DFT results

| crystal | space group | case | observed | method | remark | work function [eV] |
|---|---|---|---|---|---|---|
| CrGeTe2(0 0 1) | Pnnm, orthorhombic | 6.1 Å thick film | - | DFT (PBEsol) | - | 4.51 |
| ε-TaN(10-10) | P-62m, hexagonal | 7.5 Å thick film | TaN (phase not stated): work function = 4.3 eV (film, approximate, gate metal) | DFT (PBEsol) | - | 4.36 |
| LiAl3(1 0 0) | I4/mmm, tetragonal | 10.1 Å thick film | - | PW91 | - | 4.06 |
| WAlBi | I4mm | (100) surface, 3.5 Å film | - | WC | doubtful: the cells may differ in a second way, such as a distortion that only some of them made, so their differences needn't come from the stated change | 4.19 |
| C49 TiSi2 | Cmcm | (001) surface, 3.5 Å film | TiSi2 (Fddd): work function = 4 eV (approximate mid-value of reported values) | revPBE | - | 4.01 |
| Re(10-10) | P63/mmc, hexagonal | 9.6 Å thick film | Re (hcp, P63/mmc): work function = 5 eV (photoelectric) | DFT (PBEsol) | - | 4.54 |
| HfZrN2(11-20) | P-6m2, hexagonal | 9.4 Å thick film | - | DFT (PBE) | - | 3.82 |
| Pd2InSb(1 0 0) | Pmn21, orthorhombic | 3.9 Å thick film | - | DFT (PBE) | - | 4.11 |
| AgCuSn(1 0 0) | I4/mmm, tetragonal | 8.2 Å thick film | - | DFT (PBEsol) | - | 4.41 |
| Pt2Mo-type MoNi2(0 0 1) | - | 3.8 Å thick film | - | DFT (PBE) | - | 5.12 |
| Au3In | Pmmn | (100) surface, 4.7 Å film | - | DFT-LDA | - | 5.02 |
| SrCu2Sb2(1 1 0) | P4/nmm, tetragonal | 6.8 Å thick film | - | WC | - | 3.90 |